Simulation summary

Ni₂CuAl₄ (No. 160) | HSE06 hybrid DFT | DOS near E_F (about ±0.4 eV) 0.319 states/eV per atom